Co<sub>2</sub>BiSbO<sub>6</sub> (R-3), spins ferromagnetic; MS0; electronic density of states near the Fermi level (within about 0.2 eV) 0.730 states/eV per atom; degree of spin polarisation around E<sub>F</sub> -100 %; maximum site-projected spin moment 2.667 Bohr magnetons
indium monobismuthide (InBi) (P6<sub>3</sub>/mmc); MS2; electronic density of states near the Fermi level (within about 0.2 eV) 0.558 states/eV per atom; avg. Fermi velocity v<sub>F</sub> 8.243 10⁵ m/s
HgSnBi<sub>2</sub> (Fm-3m), on the lattice of CdSnBi2; r2SCAN; electronic density of states near the Fermi level (within about 0.2 eV) 0.636 states/eV per atom; avg. Fermi velocity v<sub>F</sub> 8.603 10⁵ m/s
Hf<sub>2</sub>NbTe<sub>6</sub> (C2/m); AM05; electronic density of states near the Fermi level (within about 0.2 eV) 0.506 states/eV per atom
Zr<sub>2</sub>RuPt<sub>3</sub>Si<sub>4</sub> (P-4m2); r2SCAN+rVV10; electronic density of states near the Fermi level (within about 0.2 eV) 0.325 states/eV per atom
Y3In4Al2 (C2/m); r2SCAN+SOC (remark: doubtful); electronic density of states near the Fermi level (within about 0.2 eV) 0.334 states/eV per atom
RuNiCoGa (F-43m); LDA; electronic density of states near the Fermi level (within about 0.2 eV) 1.114 states/eV per atom; avg. Fermi velocity v<sub>F</sub> 1.933 10⁵ m/s; degree of spin polarisation around E<sub>F</sub> 19.36 %; maximum site-projected spin moment 0.941 Bohr magnetons
Sn2MoS2Se4 (P3m1); rev-vdW-DF2; electronic density of states near the Fermi level (within about 0.2 eV) 0.369 states/eV per atom
Sc2TaFe (Imm2); PBEsol; electronic density of states near the Fermi level (within about 0.2 eV) 0.677 states/eV per atom; avg. Fermi velocity v<sub>F</sub> 3.108 10⁵ m/s; G<sub>VRH</sub> 63.31 GPa; polycrystalline Young's modulus (Hill) 159.3 GPa; Hill-averaged Poisson ratio 0.258; longitudinal acoustic velocity (polycrystalline average) 5.014 km s⁻¹
TlInSe (C2/m); PBEsol; electronic density of states near the Fermi level (within about 0.2 eV) 0.236 states/eV per atom
BaCuZn2 (R-3m); LDA; electronic density of states near the Fermi level (within about 0.2 eV) 0.673 states/eV per atom; avg. Fermi velocity v<sub>F</sub> 5.055 10⁵ m/s
Sn<sub>5</sub>SiC<sub>4</sub> (Cm); r2SCAN; electronic density of states near the Fermi level (within about 0.2 eV) 0.310 states/eV per atom
UCuAs<sub>2</sub> (P4/nmm), +0.5% biaxial strain in the (001) plane; HSE06; electronic density of states near the Fermi level (within about 0.2 eV) 0.269 states/eV per atom; degree of spin polarisation around E<sub>F</sub> 36.88 %
Ta<sub>2</sub>MoSe<sub>4</sub>Te<sub>2</sub> (P3m1); OFR2; electronic density of states near the Fermi level (within about 0.2 eV) 0.682 states/eV per atom
Nb<sub>4</sub>Mo<sub>3</sub>Ru<sub>2</sub> (P-3m1); PBEsol+SOC; electronic density of states near the Fermi level (within about 0.2 eV) 0.651 states/eV per atom
FePd2Se2 (Ibam), -2.4% uniaxial strain along [010], other dimensions held; HSE06; electronic density of states near the Fermi level (within about 0.2 eV) 0.341 states/eV per atom; degree of spin polarisation around E<sub>F</sub> 13.47 %; maximum site-projected spin moment 2.772 Bohr magnetons
Na<sub>2</sub>FeRuSe<sub>6</sub> (R-3); LDA; electronic density of states near the Fermi level (within about 0.2 eV) 0.774 states/eV per atom; degree of spin polarisation around E<sub>F</sub> 5.62 %; maximum site-projected spin moment 2.043 Bohr magnetons
Pd7PbSb2 (Fmmm); r2SCAN; electronic density of states near the Fermi level (within about 0.2 eV) 0.303 states/eV per atom
Mn<sub>2</sub>Pb<sub>3</sub>Se<sub>3</sub>Te<sub>2</sub> (R-3m); PBEsol; electronic density of states near the Fermi level (within about 0.2 eV) 0.103 states/eV per atom; degree of spin polarisation around E<sub>F</sub> -38.27 %; maximum site-projected spin moment 4.318 Bohr magnetons
IrCo<sub>5</sub>Ni<sub>4</sub> (P3m1), at 2.5 GPa; r2SCAN; electronic density of states near the Fermi level (within about 0.2 eV) 0.833 states/eV per atom; degree of spin polarisation around E<sub>F</sub> -57.75 %; maximum site-projected spin moment 1.959 Bohr magnetons
Y<sub>2</sub>Al<sub>3</sub>Si<sub>2</sub> (C2/m), -3.6% biaxial strain in the (100) plane, other dimensions held; HSE06; electronic density of states near the Fermi level (within about 0.2 eV) 0.249 states/eV per atom
AgAu<sub>4</sub>InSn<sub>2</sub> (Pmm2); PBEsol; electronic density of states near the Fermi level (within about 0.2 eV) 0.311 states/eV per atom
Mn<sub>2</sub>FeCoNi<sub>2</sub> (P3m1), +4.5% shear strain between [11-20] and [1-100]; r2SCAN; electronic density of states near the Fermi level (within about 0.2 eV) 0.641 states/eV per atom; degree of spin polarisation around E<sub>F</sub> -54.89 %; maximum site-projected spin moment 3.630 Bohr magnetons; strain energy 6.125 meV/atom; shear component of the stress tensor 3.716 GPa
silver(II) sulphate (AgSO<sub>4</sub>) (I-4); r2SCAN (remark: doubtful: a missing or small moment may come from starting with too little spin, or none); electronic density of states near the Fermi level (within about 0.2 eV) 0.611 states/eV per atom
CdSr<sub>2</sub>RhO<sub>5</sub> (Immm); LAK; electronic density of states near the Fermi level (within about 0.2 eV) 0.284 states/eV per atom
HoNi3B2 (P6/mmm); HSE06 (remark: not the ground state; doubtful); electronic density of states near the Fermi level (within about 0.2 eV) 0.286 states/eV per atom
iridium monoboride (IrB) (Cmcm), +1.5% biaxial strain in the (010) plane; M11-L; electronic density of states near the Fermi level (within about 0.2 eV) 0.098 states/eV per atom
monoclinic Pt<sub>3</sub>Si, -1.5% biaxial strain in the (001) plane; r2SCAN; electronic density of states near the Fermi level (within about 0.2 eV) 0.202 states/eV per atom; strain energy 5.549 meV/atom; average in-plane stress (tensile positive) -3.926 GPa
Ta<sub>4</sub>Pd (I4/m), at 10 GPa; WC; electronic density of states near the Fermi level (within about 0.2 eV) 0.871 states/eV per atom
Cu<sub>6</sub>Sn (R-3m); SG4; electronic density of states near the Fermi level (within about 0.2 eV) 0.289 states/eV per atom
Ca<sub>6</sub>Cd<sub>2</sub>N (Fm-3m), -0.5% biaxial strain in the (111) plane; HSE06; electronic density of states near the Fermi level (within about 0.2 eV) 0.579 states/eV per atom; strain energy 0.346 meV/atom; average in-plane stress (tensile positive) -0.370 GPa
Hf<sub>3</sub>Zr<sub>2</sub>N<sub>4</sub> (C2/m), at 2.5 GPa; MS-B86bl; electronic density of states near the Fermi level (within about 0.2 eV) 0.349 states/eV per atom